Computed values

Compound; Space group; Theory; Result
SnVTiC; P-3m1; DFT (r2SCAN); "average net Bader charge per Ti atom 1.49 e; average net Bader charge per V atom 1.23 e; average net Bader charge per Sn atom -0.75 e; average net Bader charge per C atom -1.97 e"
Ga2Au3Ag4; C2/m; DFT (r2SCAN); "average net Bader charge per Ag atom 0.07 e; average net Bader charge per Au atom -0.46 e; average net Bader charge per Ga atom 0.54 e"
In2Pt7MgP2; I4/mmm; DFT (r2SCAN); "average net Bader charge per Mg atom 1.67 e; average net Bader charge per Pt atom -0.57 e; average net Bader charge per In atom 0.81 e; average net Bader charge per P atom 0.37 e"
C2H2N10Rb2; P21/c; r²SCAN+rVV10; "average net Bader charge per Rb atom 0.88 e; average net Bader charge per C atom 1.49 e; average net Bader charge per N atom -0.56 e; average net Bader charge per H atom 0.44 e"
AlCuIrNb; F-43m; DFT (r2SCAN); "average net Bader charge per Nb atom 1.32 e; average net Bader charge per Ir atom -2.73 e; average net Bader charge per Cu atom -0.38 e; average net Bader charge per Al atom 1.80 e"
Y5Zr4Co4; I4/m; DFT (r2SCAN); "average net Bader charge per Y atom 1.30 e; average net Bader charge per Zr atom 0.36 e; average net Bader charge per Co atom -1.99 e"
In6Zr5Mg; C2/m; DFT (r2SCAN); "average net Bader charge per Mg atom 1.46 e; average net Bader charge per Zr atom 0.86 e; average net Bader charge per In atom -0.96 e"
Ba2GdNbO6; I4/m; DFT (r2SCAN); "average net Bader charge per Ba atom 1.58 e; average net Bader charge per Gd atom 2.12 e; average net Bader charge per Nb atom 2.86 e; average net Bader charge per O atom -1.36 e"
AlNi4Mg3Y16; R3m; DFT (r2SCAN); "average net Bader charge per Y atom 0.97 e; average net Bader charge per Mg atom -0.63 e; average net Bader charge per Ni atom -2.53 e; average net Bader charge per Al atom -3.10 e"
L11 PtCo; R-3m; DFT (r2SCAN); "average net Bader charge per Co atom 0.44 e; average net Bader charge per Pt atom -0.44 e"
Zn4Ni; I4/m; DFT (r2SCAN); "average net Bader charge per Ni atom -0.33 e; average net Bader charge per Zn atom 0.08 e"
ErNi2B2C; I4/mmm; DFT (r2SCAN); "average net Bader charge per Er atom 1.80 e; average net Bader charge per Ni atom -0.13 e; average net Bader charge per B atom 0.49 e; average net Bader charge per C atom -2.51 e"
CdYKBr6; P-31c; r²SCAN+rVV10; "average net Bader charge per K atom 0.86 e; average net Bader charge per Y atom 2.11 e; average net Bader charge per Cd atom 1.11 e; average net Bader charge per Br atom -0.68 e"
VTlO3; Pbcm; DFT (r2SCAN); "average net Bader charge per Tl atom 0.85 e; average net Bader charge per V atom 2.24 e; average net Bader charge per O atom -1.03 e"
Ti3MgLa2Ca2O12; P21/c; DFT (r2SCAN); "average net Bader charge per Ca atom 1.61 e; average net Bader charge per La atom 2.13 e; average net Bader charge per Mg atom 1.74 e; average net Bader charge per Ti atom 2.33 e; average net Bader charge per O atom -1.35 e"
GaNi12Mn3; P4/mmm; DFT (r2SCAN); "average net Bader charge per Mn atom 0.68 e; average net Bader charge per Ni atom -0.21 e; average net Bader charge per Ga atom 0.44 e"